formula & symmetry & case & theory & remark & result \\
\hline
tetragonal AgAl & I41/amd, #141 & - & rVV10 & doubtful & mean Fermi velocity 9.139 10⁵ m/s \\
rhombohedral BaPdBi2O6 & R3, #146 & - & BEEF-vdW & - & mean electron effective mass 1.81 electron masses \\
CaCd2P2 & P-3m1 & - & DFT (PBEsol) & doubtful & mean electronic relative permittivity 12.55; long-wavelength refractive index (mean over directions) 3.543 \\
orthorhombic LaPtGa2Al & Imm2, #44 & - & DFT-LDA & - & density of states within about 0.2 eV of the Fermi level 0.475 states/eV per atom \\
orthorhombic W5Cu & Cmmm, #65 & with the lattice vectors of W5Ag & HSE06 hybrid DFT & - & calculated band gap 0.0 eV \\
rhombohedral Cd5Se4Te & R3m, #160 & - & Stillinger-Weber (force field) & - & volume 29 Å³ per atom \\
Cd3HgS3Te & R3m & - & GW (G0W0 from r²SCAN) & - & calculated smallest direct gap 1.172 eV \\
monoclinic MgV2Se4 & C2/m, #12 & - & HSE06 hybrid DFT & doubtful: a missing or small moment may come from starting with too little spin, or none & volume 19 Å³ per atom \\